Computed values

DFT-r2SCAN run on palladium at a Σ = 19 (331)[1-10] symmetrical tilt boundary in an fcc copper bicrystal, solute on a boundary-plane Cu site, areal density one per 1.11 nm² (remark: this method missed its lab check) finished: ΔE_seg (bulk Cu substitutional reference, negative = exothermic segregation) = -0.15 eV